Computed values

Crystal & Space group & Functional & Result \\
\hline
As$_2$BaNa & Pnma & r²SCAN+rVV10 & resistivity–mean free path product along the worst axis 290 ×10⁻¹⁶ Ω m² \\
Ti$_6$WZn$_5$ & Cmmm & DFT-r2SCAN & resistivity–mean free path product along the worst axis 46.3 ×10⁻¹⁶ Ω m² \\
Ge$_4$Rh & P3$_1$21 & DFT-r2SCAN & resistivity–mean free path product along the worst axis 46.2 ×10⁻¹⁶ Ω m² \\
Ga$_{11}$Ti$_5$ & P4mm & DFT-r2SCAN & resistivity–mean free path product along the worst axis 65.8 ×10⁻¹⁶ Ω m² \\
Ti6Si2B & P-62m & DFT-r2SCAN & resistivity–mean free path product along the worst axis 44.1 ×10⁻¹⁶ Ω m² \\
Mg8NiGa2 & C2/m & DFT-r2SCAN & resistivity–mean free path product along the worst axis 18.7 ×10⁻¹⁶ Ω m² \\
GaScZn$_4$ & P6/mmm & DFT-r2SCAN & resistivity–mean free path product along the worst axis 12.5 ×10⁻¹⁶ Ω m² \\
zirconium diphosphide & P4/nmm & DFT-r2SCAN & resistivity–mean free path product along the worst axis 64.9 ×10⁻¹⁶ Ω m² \\
In$_{12}$Mg$_6$Sn & R$\bar{3}$m & DFT-r2SCAN & resistivity–mean free path product along the worst axis 16.0 ×10⁻¹⁶ Ω m² \\
Ba$_3$Ga$_4$In & C2/m & DFT-r2SCAN & resistivity–mean free path product along the worst axis 48.9 ×10⁻¹⁶ Ω m² \\
BaCa$_2$PtSr & P4/mmm & DFT-r2SCAN & resistivity–mean free path product along the worst axis 30.6 ×10⁻¹⁶ Ω m²; transport spin polarization -13 % \\
Al$_3$LaO$_7$Yb & P2$_1$ & DFT-r2SCAN & resistivity–mean free path product along the worst axis 402 ×10⁻¹⁶ Ω m² \\
Fe$_3$MgRh$_4$ & R$\bar{3}$m & DFT-r2SCAN & resistivity–mean free path product along the worst axis 25.3 ×10⁻¹⁶ Ω m²; transport spin polarization 89 % \\
AlSiSr & P$\bar{6}$m2 & DFT-r2SCAN & resistivity–mean free path product along the worst axis 35.3 ×10⁻¹⁶ Ω m² \\
Hf3Ti3In2 & Pmmm & DFT-r2SCAN & resistivity–mean free path product along the worst axis 24.0 ×10⁻¹⁶ Ω m²; transport spin polarization 2 % \\
Ag$_8$AuPt$_2$ & C2/m & DFT-r2SCAN & resistivity–mean free path product along the worst axis 13.0 ×10⁻¹⁶ Ω m² \\
Pd6PtCu & P4/mmm & DFT-r2SCAN & resistivity–mean free path product along the worst axis 10.9 ×10⁻¹⁶ Ω m²; transport spin polarization 11 % \\
Sr5Au4Ge & P4/mmm & DFT-r2SCAN & resistivity–mean free path product along the worst axis 36.1 ×10⁻¹⁶ Ω m² \\
La2Au3In5 & Cmc21 & DFT-r2SCAN & resistivity–mean free path product along the worst axis 52.1 ×10⁻¹⁶ Ω m² \\
B$_2$GeNbTa$_4$ & I4/mcm & DFT-r2SCAN & resistivity–mean free path product along the worst axis 23.5 ×10⁻¹⁶ Ω m² \\
V3Ni4Si4 & Immm & DFT-r2SCAN & resistivity–mean free path product along the worst axis 76.2 ×10⁻¹⁶ Ω m² \\
CaGa$_3$La$_2$Pd$_4$ & P$\bar{4}$m2 & DFT-r2SCAN & resistivity–mean free path product along the worst axis 41.0 ×10⁻¹⁶ Ω m² \\
AlHfNb & Imma & DFT-r2SCAN & resistivity–mean free path product along the worst axis 14.2 ×10⁻¹⁶ Ω m² \\
MoNTi & P4/nmm & DFT-r2SCAN & resistivity–mean free path product along the worst axis 11.2 ×10⁻¹⁶ Ω m² \\